DFT results

As-on-Si defect in atomic layer 3 (site 4, next to 4 Si atoms) of the Si/amorphous Ti0.50Si0.50 junction, sample 17
functional: HSE06+SOC
E_seg relative to the bulk: -0.433 eV
n-SBH change: -0.260 eV